Relaxed structures from a DFT study of these cases:
- WOCl4 adsorbed on a full inhibitor layer of aniline (bound by aniline → C6H6N* + ½ H2; 4.5 per nm²) on bare TiN(100)
- the reaction [C6H6N]* + WOCl4 → Cl* + [C6H6N]WOCl3 at a full inhibitor layer of aniline (bound by aniline → C6H6N* + ½ H2; 4.5 per nm²) on bare TiN(100)
- WOCl4 adsorbed on a full inhibitor layer of aniline (bound by aniline → C6H6N* + ½ H2; 4.5 per nm²), less one molecule per cell, on bare TiN(100)
- the reaction [C6H5N]H* + WOCl4 → [C6H5N]WOCl3* + HCl at a full inhibitor layer of aniline (bound by aniline → C6H6N* + ½ H2; 4.5 per nm²), less one molecule per cell, on bare TiN(100)

They can include metastable forms and reference structures, such as a clean host or a free molecule. Learned potentials proposed many of the starting structures, and made any amorphous part.

A slab (C48Cl4H48N88OTi80W), relaxed in r2SCAN+rVV10 with the first 80 atoms held:
270
Lattice="13.3585 0 0 0 13.3585 0 0 0 30" pbc="T T F"
N 0 0 6
N 6.679 0 6
Ti 4.676 0.668 6
Ti 11.355 0.668 6
N 2.672 1.336 6
N 9.351 1.336 6
Ti 0.668 2.004 6
Ti 7.347 2.004 6
N 5.343 2.672 6
N 12.023 2.672 6
Ti 3.34 3.34 6
Ti 10.019 3.34 6
N 1.336 4.008 6
N 8.015 4.008 6
Ti 6.011 4.676 6
Ti 12.691 4.676 6
N 4.008 5.343 6
N 10.687 5.343 6
Ti 2.004 6.011 6
Ti 8.683 6.011 6
N 0 6.679 6
N 6.679 6.679 6
Ti 4.676 7.347 6
Ti 11.355 7.347 6
N 2.672 8.015 6
N 9.351 8.015 6
Ti 0.668 8.683 6
Ti 7.347 8.683 6
N 5.343 9.351 6
N 12.023 9.351 6
Ti 3.34 10.019 6
Ti 10.019 10.019 6
N 1.336 10.687 6
N 8.015 10.687 6
Ti 6.011 11.355 6
Ti 12.691 11.355 6
N 4.008 12.023 6
N 10.687 12.023 6
Ti 2.004 12.691 6
Ti 8.683 12.691 6
Ti 0 0 8.112
Ti 6.679 0 8.112
N 4.676 0.668 8.112
N 11.355 0.668 8.112
Ti 2.672 1.336 8.112
Ti 9.351 1.336 8.112
N 0.668 2.004 8.112
N 7.347 2.004 8.112
Ti 5.343 2.672 8.112
Ti 12.023 2.672 8.112
N 3.34 3.34 8.112
N 10.019 3.34 8.112
Ti 1.336 4.008 8.112
Ti 8.015 4.008 8.112
N 6.011 4.676 8.112
N 12.691 4.676 8.112
Ti 4.008 5.343 8.112
Ti 10.687 5.343 8.112
N 2.004 6.011 8.112
N 8.683 6.011 8.112
Ti 0 6.679 8.112
Ti 6.679 6.679 8.112
N 4.676 7.347 8.112
N 11.355 7.347 8.112
Ti 2.672 8.015 8.112
Ti 9.351 8.015 8.112
N 0.668 8.683 8.112
N 7.347 8.683 8.112
Ti 5.343 9.351 8.112
Ti 12.023 9.351 8.112
N 3.34 10.019 8.112
N 10.019 10.019 8.112
Ti 1.336 10.687 8.112
Ti 8.015 10.687 8.112
N 6.011 11.355 8.112
N 12.691 11.355 8.112
Ti 4.008 12.023 8.112
Ti 10.687 12.023 8.112
N 2.004 12.691 8.112
N 8.683 12.691 8.112
Ti 4.7 0.651 10.223
Ti 11.379 0.651 10.222
N 2.678 1.329 10.24
N 9.357 1.329 10.24
Ti 0.67 2.003 10.23
Ti 7.349 2.002 10.231
N 5.337 2.678 10.244
N 12.016 2.679 10.243
Ti 3.31 3.355 10.223
Ti 9.989 3.355 10.223
Ti 6.056 4.687 10.229
Ti 12.736 4.687 10.23
N 10.687 5.343 10.25
Ti 1.96 6.003 10.222
Ti 8.64 6.003 10.22
Ti 4.7 7.329 10.221
Ti 11.38 7.329 10.221
N 2.679 8.008 10.238
N 9.358 8.008 10.238
Ti 0.67 8.682 10.23
Ti 7.35 8.684 10.227
N 5.338 9.358 10.243
N 12.017 9.358 10.242
Ti 3.311 10.035 10.222
Ti 9.991 10.035 10.221
Ti 6.057 11.369 10.229
Ti 12.736 11.367 10.228
N 4.007 12.023 10.249
N 10.687 12.023 10.25
Ti 1.961 12.683 10.221
Ti 8.639 12.684 10.221
N 6.677 0.007 10.258
N 13.356 0.007 10.258
N 1.338 4.001 10.255
N 8.017 4.001 10.254
N 4.007 5.343 10.251
N 6.677 6.686 10.256
N 13.356 6.686 10.258
N 1.338 10.68 10.254
N 8.018 10.681 10.253
Ti 2.663 1.34 12.23
Ti 9.342 1.342 12.229
Ti 5.349 2.662 12.226
Ti 12.03 2.663 12.225
Ti 4.003 5.346 12.244
Ti 10.679 5.345 12.24
Ti 2.665 8.022 12.225
Ti 9.344 8.021 12.225
Ti 5.352 9.342 12.224
Ti 12.03 9.342 12.223
Ti 4.001 12.024 12.241
Ti 10.683 12.025 12.24
N 4.645 0.668 12.326
N 11.324 0.669 12.327
N 0.671 2.005 12.329
N 7.348 2.002 12.333
N 3.36 3.332 12.334
N 10.038 3.332 12.337
N 6.004 4.68 12.337
N 12.685 4.68 12.339
N 2.015 6.016 12.326
N 8.696 6.016 12.323
N 4.645 7.348 12.324
N 11.324 7.348 12.324
N 0.67 8.684 12.331
N 7.353 8.688 12.324
N 3.362 10.01 12.334
N 10.042 10.01 12.33
N 6.009 11.36 12.333
N 12.684 11.36 12.337
N 2.015 12.695 12.325
N 8.695 12.696 12.325
Ti 8.045 4.002 12.548
Ti 6.654 6.673 12.523
Ti 13.329 6.669 12.534
Ti 1.368 10.682 12.541
Ti 8.053 10.682 12.541
Ti 6.649 13.351 12.543
Ti 13.33 13.352 12.531
Ti 1.37 4.001 12.551
H 9.525 1.749 14.434
H 2.929 1.767 14.422
H 2.772 8.391 14.434
H 9.573 8.418 14.425
N 6.567 0.142 14.5
N 13.264 0.172 14.49
N 1.43 4.012 14.503
N 8.088 4.031 14.498
N 13.246 6.84 14.491
N 6.591 6.876 14.472
N 1.427 10.726 14.494
N 8.136 10.707 14.494
H 5.131 11.231 14.527
H 5.151 4.616 14.628
H 11.821 4.565 14.599
H 11.832 11.261 14.605
H 7.123 0.938 14.814
H 0.474 0.968 14.78
H 1.025 4.885 14.839
H 7.689 4.912 14.824
H 0.449 7.639 14.784
H 7.173 7.664 14.753
H 1.061 11.622 14.813
H 7.747 11.589 14.825
C 2.507 2.014 15.397
C 9.133 2.027 15.411
C 2.402 8.692 15.413
C 9.164 8.688 15.398
C 11.875 5.111 15.537
C 5.174 5.203 15.543
C 5.212 11.725 15.49
C 11.888 11.809 15.542
C 1.773 3.204 15.56
C 8.423 3.234 15.565
C 12.601 6.316 15.593
C 5.911 6.402 15.574
C 1.738 9.925 15.562
C 8.466 9.901 15.554
C 5.945 12.924 15.592
C 12.619 13.012 15.593
H 3.399 0.291 16.305
H 9.997 0.299 16.333
H 3.209 6.939 16.334
H 9.981 6.934 16.311
C 2.837 1.202 16.474
C 9.461 1.226 16.496
C 2.706 7.884 16.497
C 9.459 7.868 16.477
H 4.186 10.158 16.522
H 10.828 3.598 16.629
H 10.844 10.301 16.64
C 4.701 11.104 16.622
H 4.089 3.746 16.673
C 11.338 4.551 16.689
C 4.598 4.699 16.701
C 11.355 11.253 16.696
C 12.736 0.295 16.842
C 12.708 6.958 16.842
C 6.002 7.091 16.799
H 6.549 8.026 16.833
C 6.088 0.138 16.871
H 13.273 1.235 16.898
C 1.417 3.557 16.88
C 8.084 3.612 16.882
H 13.235 7.904 16.902
C 1.421 10.32 16.879
C 8.123 10.273 16.872
H 6.616 1.079 16.974
H 0.874 4.482 17.045
H 7.548 4.543 17.039
H 7.609 11.214 17.032
H 0.931 11.276 17.034
C 2.471 1.568 17.763
C 9.117 1.622 17.783
C 9.098 8.249 17.764
C 2.379 8.293 17.785
C 11.478 5.183 17.919
C 4.705 5.387 17.905
C 5.413 6.585 17.944
C 8.441 9.465 17.949
C 4.878 11.667 17.88
C 11.499 11.888 17.925
C 1.772 2.759 17.955
C 8.438 2.826 17.964
C 12.162 6.395 17.982
C 1.743 9.521 17.962
C 5.571 12.869 17.992
C 12.189 13.097 17.985
H 2.746 0.946 18.606
H 9.371 1.001 18.633
H 9.325 7.605 18.604
H 2.619 7.663 18.631
H 11.06 4.734 18.811
H 4.248 4.989 18.801
H 4.485 11.174 18.761
H 11.081 11.443 18.82
H 12.304 0.256 18.931
H 12.271 6.911 18.93
H 5.506 7.129 18.877
H 8.161 9.785 18.947
O 5.286 2.515 19.005
H 1.501 3.069 18.958
H 8.173 3.153 18.962
H 1.491 9.862 18.96
H 5.716 13.318 18.965
W 5.343 2.586 20.678
Cl 6.6 4.487 21.088
Cl 7.234 1.373 21.232
Cl 4.123 0.729 21.335
Cl 3.494 3.841 21.28

A slab (C48Cl4H48N88OTi80W), relaxed in r2SCAN+rVV10 with the first 80 atoms held:
270
Lattice="13.3585 0 0 0 13.3585 0 0 0 30" pbc="T T F"
N 0 0 6
N 6.679 0 6
Ti 4.676 0.668 6
Ti 11.355 0.668 6
N 2.672 1.336 6
N 9.351 1.336 6
Ti 0.668 2.004 6
Ti 7.347 2.004 6
N 5.343 2.672 6
N 12.023 2.672 6
Ti 3.34 3.34 6
Ti 10.019 3.34 6
N 1.336 4.008 6
N 8.015 4.008 6
Ti 6.011 4.676 6
Ti 12.691 4.676 6
N 4.008 5.343 6
N 10.687 5.343 6
Ti 2.004 6.011 6
Ti 8.683 6.011 6
N 0 6.679 6
N 6.679 6.679 6
Ti 4.676 7.347 6
Ti 11.355 7.347 6
N 2.672 8.015 6
N 9.351 8.015 6
Ti 0.668 8.683 6
Ti 7.347 8.683 6
N 5.343 9.351 6
N 12.023 9.351 6
Ti 3.34 10.019 6
Ti 10.019 10.019 6
N 1.336 10.687 6
N 8.015 10.687 6
Ti 6.011 11.355 6
Ti 12.691 11.355 6
N 4.008 12.023 6
N 10.687 12.023 6
Ti 2.004 12.691 6
Ti 8.683 12.691 6
Ti 0 0 8.112
Ti 6.679 0 8.112
N 4.676 0.668 8.112
N 11.355 0.668 8.112
Ti 2.672 1.336 8.112
Ti 9.351 1.336 8.112
N 0.668 2.004 8.112
N 7.347 2.004 8.112
Ti 5.343 2.672 8.112
Ti 12.023 2.672 8.112
N 3.34 3.34 8.112
N 10.019 3.34 8.112
Ti 1.336 4.008 8.112
Ti 8.015 4.008 8.112
N 6.011 4.676 8.112
N 12.691 4.676 8.112
Ti 4.008 5.343 8.112
Ti 10.687 5.343 8.112
N 2.004 6.011 8.112
N 8.683 6.011 8.112
Ti 0 6.679 8.112
Ti 6.679 6.679 8.112
N 4.676 7.347 8.112
N 11.355 7.347 8.112
Ti 2.672 8.015 8.112
Ti 9.351 8.015 8.112
N 0.668 8.683 8.112
N 7.347 8.683 8.112
Ti 5.343 9.351 8.112
Ti 12.023 9.351 8.112
N 3.34 10.019 8.112
N 10.019 10.019 8.112
Ti 1.336 10.687 8.112
Ti 8.015 10.687 8.112
N 6.011 11.355 8.112
N 12.691 11.355 8.112
Ti 4.008 12.023 8.112
Ti 10.687 12.023 8.112
N 2.004 12.691 8.112
N 8.683 12.691 8.112
Ti 4.7 0.651 10.223
Ti 11.379 0.652 10.223
N 2.678 1.329 10.239
N 9.358 1.33 10.239
Ti 0.671 2.003 10.231
Ti 7.349 2.001 10.232
N 5.337 2.679 10.244
N 12.017 2.679 10.243
Ti 3.309 3.355 10.224
Ti 9.988 3.354 10.224
Ti 6.057 4.686 10.229
Ti 12.737 4.687 10.229
N 10.687 5.343 10.25
Ti 1.961 6.004 10.222
Ti 8.64 6.004 10.22
Ti 4.7 7.33 10.222
Ti 11.38 7.33 10.221
N 2.679 8.008 10.238
N 9.358 8.008 10.237
Ti 0.671 8.681 10.231
Ti 7.351 8.683 10.229
N 5.338 9.358 10.243
N 12.018 9.358 10.242
Ti 3.311 10.034 10.223
Ti 9.99 10.035 10.221
Ti 6.058 11.368 10.228
Ti 12.737 11.367 10.228
N 4.008 12.023 10.249
N 10.687 12.023 10.25
Ti 1.961 12.684 10.222
Ti 8.64 12.685 10.221
N 6.677 0.007 10.258
N 13.356 0.007 10.258
N 1.338 4.001 10.255
N 8.017 4.001 10.255
N 4.008 5.343 10.251
N 6.677 6.686 10.256
N 13.356 6.685 10.258
N 1.339 10.681 10.254
N 8.018 10.682 10.254
Ti 2.661 1.341 12.23
Ti 9.341 1.342 12.23
Ti 5.352 2.661 12.227
Ti 12.032 2.661 12.226
Ti 4.004 5.347 12.243
Ti 10.68 5.345 12.24
Ti 2.663 8.022 12.226
Ti 9.343 8.021 12.225
Ti 5.354 9.34 12.225
Ti 12.032 9.341 12.224
Ti 4.002 12.024 12.24
Ti 10.683 12.026 12.24
N 4.646 0.669 12.326
N 11.325 0.669 12.327
N 0.671 2.004 12.329
N 7.348 2.002 12.333
N 3.361 3.333 12.333
N 10.039 3.332 12.336
N 6.005 4.68 12.338
N 12.685 4.679 12.339
N 2.015 6.016 12.326
N 8.696 6.016 12.323
N 4.646 7.348 12.325
N 11.325 7.348 12.325
N 0.671 8.684 12.33
N 7.353 8.687 12.324
N 3.362 10.01 12.333
N 10.043 10.011 12.329
N 6.008 11.359 12.334
N 12.684 11.36 12.337
N 2.016 12.695 12.324
N 8.695 12.696 12.324
Ti 1.369 4.002 12.548
Ti 8.045 4.003 12.548
Ti 6.654 6.672 12.526
Ti 13.329 6.668 12.533
Ti 1.368 10.684 12.54
Ti 8.051 10.683 12.539
Ti 6.65 13.35 12.542
Ti 13.33 13.35 12.532
H 2.958 1.781 14.415
H 9.556 1.764 14.435
H 2.816 8.412 14.428
H 9.595 8.433 14.418
N 6.567 0.137 14.498
N 13.265 0.168 14.489
N 1.428 4.006 14.5
N 8.086 4.025 14.499
N 13.25 6.837 14.489
N 6.595 6.87 14.474
N 1.424 10.719 14.493
N 8.132 10.704 14.491
H 5.116 11.231 14.528
H 5.14 4.617 14.633
H 11.802 4.574 14.596
H 11.818 11.262 14.602
H 7.129 0.929 14.813
H 0.48 0.959 14.78
H 1.016 4.875 14.84
H 7.682 4.902 14.826
H 0.461 7.631 14.782
H 7.183 7.654 14.756
H 1.048 11.61 14.815
H 7.736 11.582 14.824
C 2.519 2.012 15.386
C 9.144 2.026 15.41
C 2.424 8.694 15.404
C 9.179 8.694 15.39
C 11.871 5.114 15.536
C 5.174 5.201 15.549
C 8.469 9.899 15.55
C 5.207 11.724 15.491
C 11.884 11.807 15.54
C 1.773 3.195 15.554
C 8.423 3.226 15.564
C 12.609 6.312 15.592
C 5.921 6.394 15.58
C 1.742 9.916 15.558
C 5.948 12.917 15.591
C 12.622 13.005 15.593
H 3.417 0.289 16.288
H 10.019 0.303 16.33
H 3.252 6.948 16.32
H 10.024 6.952 16.302
C 2.846 1.193 16.459
C 9.473 1.224 16.494
C 2.734 7.884 16.486
C 9.49 7.878 16.469
H 4.174 10.164 16.526
H 10.817 3.608 16.629
H 10.837 10.301 16.638
C 4.697 11.105 16.625
H 4.081 3.751 16.681
C 11.338 4.554 16.689
C 4.599 4.699 16.708
C 11.353 11.25 16.696
C 12.749 0.283 16.843
C 12.733 6.946 16.844
C 6.026 7.077 16.807
H 6.583 8.006 16.841
C 6.103 0.126 16.87
H 13.292 1.219 16.9
C 1.408 3.536 16.874
C 8.071 3.595 16.88
H 13.269 7.886 16.903
C 1.415 10.301 16.876
C 8.125 10.267 16.869
H 6.64 1.063 16.972
H 0.859 4.457 17.042
H 7.528 4.522 17.038
H 0.912 11.249 17.034
H 7.602 11.203 17.03
C 2.469 1.547 17.748
C 9.115 1.61 17.78
C 2.397 8.282 17.774
C 9.133 8.258 17.757
C 1.761 2.732 17.945
C 11.496 5.177 17.922
C 4.718 5.382 17.914
C 8.46 9.465 17.945
C 4.886 11.663 17.883
C 11.507 11.88 17.926
C 8.423 2.807 17.962
C 12.193 6.382 17.986
C 5.438 6.573 17.953
C 1.745 9.501 17.956
C 5.59 12.859 17.994
C 12.204 13.084 17.987
H 2.74 0.919 18.588
H 9.369 0.987 18.629
H 9.382 7.623 18.597
H 2.644 7.65 18.618
H 11.085 4.725 18.816
H 4.261 4.986 18.811
H 4.493 11.172 18.765
H 11.092 11.433 18.821
H 12.33 0.238 18.934
H 1.481 3.033 18.948
H 12.318 6.891 18.936
H 5.543 7.113 18.887
H 8.181 9.783 18.943
O 5.235 2.495 18.999
H 8.147 3.126 18.96
H 1.486 9.834 18.955
H 5.749 13.303 18.967
W 5.26 2.537 20.674
Cl 7.147 1.316 21.228
Cl 3.394 3.781 21.248
Cl 6.501 4.428 21.151
Cl 4.035 0.67 21.288

A slab (C48Cl4H48N88OTi80W, net moment 0.6 μB), relaxed in r2SCAN+rVV10 with the first 80 atoms held:
270
Lattice="13.3585 0 0 0 13.3585 0 0 0 30" pbc="T T F"
N 0 0 6
N 6.679 0 6
Ti 4.676 0.668 6
Ti 11.355 0.668 6
N 2.672 1.336 6
N 9.351 1.336 6
Ti 0.668 2.004 6
Ti 7.347 2.004 6
N 5.343 2.672 6
N 12.023 2.672 6
Ti 3.34 3.34 6
Ti 10.019 3.34 6
N 1.336 4.008 6
N 8.015 4.008 6
Ti 6.011 4.676 6
Ti 12.691 4.676 6
N 4.008 5.343 6
N 10.687 5.343 6
Ti 2.004 6.011 6
Ti 8.683 6.011 6
N 0 6.679 6
N 6.679 6.679 6
Ti 4.676 7.347 6
Ti 11.355 7.347 6
N 2.672 8.015 6
N 9.351 8.015 6
Ti 0.668 8.683 6
Ti 7.347 8.683 6
N 5.343 9.351 6
N 12.023 9.351 6
Ti 3.34 10.019 6
Ti 10.019 10.019 6
N 1.336 10.687 6
N 8.015 10.687 6
Ti 6.011 11.355 6
Ti 12.691 11.355 6
N 4.008 12.023 6
N 10.687 12.023 6
Ti 2.004 12.691 6
Ti 8.683 12.691 6
Ti 0 0 8.112
Ti 6.679 0 8.112
N 4.676 0.668 8.112
N 11.355 0.668 8.112
Ti 2.672 1.336 8.112
Ti 9.351 1.336 8.112
N 0.668 2.004 8.112
N 7.347 2.004 8.112
Ti 5.343 2.672 8.112
Ti 12.023 2.672 8.112
N 3.34 3.34 8.112
N 10.019 3.34 8.112
Ti 1.336 4.008 8.112
Ti 8.015 4.008 8.112
N 6.011 4.676 8.112
N 12.691 4.676 8.112
Ti 4.008 5.343 8.112
Ti 10.687 5.343 8.112
N 2.004 6.011 8.112
N 8.683 6.011 8.112
Ti 0 6.679 8.112
Ti 6.679 6.679 8.112
N 4.676 7.347 8.112
N 11.355 7.347 8.112
Ti 2.672 8.015 8.112
Ti 9.351 8.015 8.112
N 0.668 8.683 8.112
N 7.347 8.683 8.112
Ti 5.343 9.351 8.112
Ti 12.023 9.351 8.112
N 3.34 10.019 8.112
N 10.019 10.019 8.112
Ti 1.336 10.687 8.112
Ti 8.015 10.687 8.112
N 6.011 11.355 8.112
N 12.691 11.355 8.112
Ti 4.008 12.023 8.112
Ti 10.687 12.023 8.112
N 2.004 12.691 8.112
N 8.683 12.691 8.112
Ti 4.7 0.65 10.223
Ti 11.379 0.651 10.222
N 2.678 1.33 10.24
N 9.357 1.33 10.24
Ti 0.671 2.003 10.23
Ti 7.349 2.002 10.231
N 5.338 2.678 10.244
N 12.017 2.678 10.243
Ti 3.31 3.355 10.223
Ti 9.989 3.355 10.223
Ti 6.056 4.686 10.228
Ti 12.737 4.686 10.229
Ti 1.96 6.003 10.222
Ti 8.64 6.003 10.22
Ti 4.7 7.329 10.221
Ti 11.38 7.329 10.221
N 2.678 8.009 10.239
N 9.358 8.009 10.238
Ti 0.671 8.682 10.23
Ti 7.351 8.684 10.227
N 5.339 9.357 10.243
N 12.018 9.357 10.242
Ti 3.312 10.035 10.222
Ti 9.991 10.035 10.22
Ti 6.057 11.368 10.228
Ti 12.736 11.367 10.228
N 4.008 12.022 10.25
Ti 1.961 12.684 10.221
Ti 8.64 12.685 10.221
N 6.677 0.007 10.257
N 13.356 0.007 10.258
N 1.338 4.002 10.255
N 8.017 4.001 10.254
N 4.007 5.343 10.252
N 10.687 5.343 10.25
N 6.677 6.686 10.256
N 13.356 6.685 10.258
N 1.339 10.681 10.254
N 8.019 10.682 10.253
N 10.687 12.023 10.25
Ti 2.663 1.341 12.231
Ti 9.342 1.342 12.23
Ti 5.35 2.662 12.227
Ti 12.03 2.662 12.226
Ti 4.003 5.347 12.244
Ti 10.679 5.345 12.241
Ti 2.665 8.022 12.226
Ti 9.344 8.022 12.225
Ti 5.353 9.341 12.225
Ti 12.031 9.342 12.224
Ti 4.002 12.024 12.242
Ti 10.683 12.025 12.241
N 4.645 0.669 12.325
N 11.324 0.669 12.326
N 0.671 2.004 12.327
N 7.348 2.002 12.332
N 3.361 3.332 12.333
N 10.039 3.332 12.335
N 6.004 4.68 12.336
N 12.685 4.68 12.338
N 2.016 6.016 12.326
N 8.696 6.016 12.322
N 4.645 7.348 12.323
N 11.324 7.348 12.323
N 0.67 8.684 12.329
N 7.354 8.688 12.322
N 3.362 10.01 12.333
N 10.043 10.01 12.329
N 6.009 11.359 12.332
N 12.684 11.36 12.336
N 2.016 12.695 12.324
N 8.696 12.696 12.324
Ti 8.045 4.002 12.549
Ti 6.654 6.673 12.525
Ti 13.329 6.668 12.535
Ti 1.368 10.683 12.542
Ti 8.053 10.682 12.541
Ti 6.65 13.35 12.544
Ti 13.33 13.351 12.533
Ti 1.37 4.001 12.552
H 9.532 1.75 14.431
H 2.934 1.765 14.419
H 2.779 8.391 14.432
H 9.578 8.418 14.423
N 6.565 0.139 14.498
N 13.263 0.171 14.488
N 1.428 4.006 14.501
N 8.086 4.027 14.496
N 13.246 6.838 14.489
N 6.59 6.878 14.469
N 1.425 10.722 14.492
N 8.135 10.703 14.492
H 5.13 11.226 14.523
H 5.146 4.619 14.626
H 11.817 4.564 14.597
H 11.827 11.261 14.604
H 7.122 0.934 14.813
H 0.474 0.966 14.778
H 1.024 4.88 14.838
H 7.685 4.907 14.823
H 0.45 7.636 14.783
H 7.173 7.665 14.75
H 1.058 11.618 14.813
H 7.746 11.585 14.824
C 2.508 2.008 15.393
C 9.135 2.024 15.408
C 2.403 8.689 15.41
C 9.166 8.686 15.396
C 11.873 5.109 15.535
C 5.171 5.206 15.54
C 5.211 11.72 15.487
C 11.886 11.808 15.541
C 1.773 3.198 15.558
C 8.423 3.229 15.563
C 12.6 6.313 15.592
C 5.91 6.404 15.573
C 1.739 9.92 15.561
C 8.467 9.898 15.553
C 5.944 12.918 15.59
C 12.618 13.01 15.593
H 3.402 0.286 16.301
H 10 0.296 16.329
H 3.211 6.936 16.33
H 9.984 6.931 16.309
C 2.838 1.195 16.47
C 9.462 1.221 16.493
C 2.707 7.88 16.494
C 9.461 7.865 16.475
H 4.185 10.152 16.518
H 10.824 3.598 16.628
H 10.842 10.3 16.64
C 4.701 11.097 16.618
H 4.089 3.748 16.674
C 11.335 4.55 16.687
C 4.597 4.702 16.7
C 11.354 11.252 16.696
C 12.738 0.293 16.841
C 12.71 6.955 16.841
C 6.003 7.092 16.797
H 6.552 8.026 16.83
C 6.089 0.13 16.869
H 13.277 1.232 16.897
C 1.416 3.55 16.878
C 8.081 3.605 16.879
H 13.239 7.899 16.9
C 1.419 10.314 16.877
C 8.123 10.269 16.87
H 6.617 1.071 16.972
H 0.873 4.475 17.042
H 7.543 4.535 17.036
H 7.608 11.211 17.03
H 0.929 11.269 17.033
C 2.473 1.562 17.759
C 9.115 1.616 17.78
C 9.099 8.246 17.762
C 2.379 8.287 17.781
C 11.477 5.182 17.918
C 4.707 5.389 17.904
C 5.415 6.586 17.942
C 8.442 9.461 17.947
C 4.88 11.659 17.877
C 11.5 11.887 17.925
C 1.772 2.751 17.952
C 8.434 2.818 17.961
C 12.163 6.393 17.981
C 1.742 9.514 17.96
C 5.574 12.861 17.99
C 12.191 13.095 17.984
H 2.75 0.941 18.602
H 9.367 0.994 18.629
H 9.327 7.603 18.602
H 2.619 7.657 18.628
H 11.058 4.733 18.81
H 4.253 4.99 18.801
H 4.487 11.166 18.758
H 11.084 11.442 18.82
H 12.309 0.252 18.931
H 12.274 6.907 18.929
H 5.512 7.128 18.876
H 8.162 9.781 18.945
O 5.278 2.512 18.961
H 1.505 3.062 18.956
H 8.167 3.143 18.96
H 1.49 9.855 18.958
H 5.719 13.309 18.963
W 5.332 2.581 20.637
Cl 6.594 4.485 21.055
Cl 7.225 1.361 21.196
Cl 3.479 3.841 21.243
Cl 4.106 0.721 21.295
